DFT results

YNi2Ga (space group P63/mmc), -3% biaxial strain in the (0001) plane | BEEF-vdW | V/N 16.2 A^3/atom
C₂₂H₁₂N₂O₂S (space group P-1), pressure: 2 GPa | rVV10 | first-shell O bond distance (max.) 1.461 Å | relative change in volume ΔV/V0 -9.462 %
In₂Si₂O₇ (space group P2₁/c) | DFT (PBEsol) | formation enthalpy -2.35 eV atom⁻¹
Sn₂BiNbO₆ (space group R3), under uniaxial strain of +3% in the [11-20] direction | rev-vdW-DF2 | hole effective mass (harmonic mean over directions) 0.695 mₑ | total energy per atom referenced to zero strain 4.885 meV per atom | uniaxial normal stress (compression negative) 3.034 GPa
CaNiF₆ (space group R-3), biaxial ε∥ = +3.6%, (11-20) plane | M06-2X | calculated minimum direct band gap 8.315 eV | optical transition energy (median) 11.68 eV
Ti₅Ru₄Al (space group P4/mmm) | BLYP (remark: doubtful: it includes the strain energy of another functional's geometry) | formation enthalpy -0.64 eV atom⁻¹
Sn₇S₂Se₂Te₃ (space group C2/m) | MS-B86bl | V/N 28.6 A^3/atom
ThCu₂Sb₂ (space group P-3m1), biaxial ε∥ = +0.75%, (0001) plane | r2SCAN meta-GGA | ε⊥ (normal to the (0001) plane) -0.500 %
VS (space group P6₃mc), two-up, two-down spin sequence | HSE06 hybrid DFT | net magnetization 0.00 μ_B/atom
NaIBr₂ (space group R-3m) | PET-OMat-S (machine-learned potential) | V/N 39.7 A^3/atom
Sr2LaTaO6 (space group R-3) | DFT (PBEsol) | CBM effective mass 0.67 mₑ
Sn₃CuAu₂ (space group R-3c) | r2SCAN meta-GGA | calculated E_gap 0.00 eV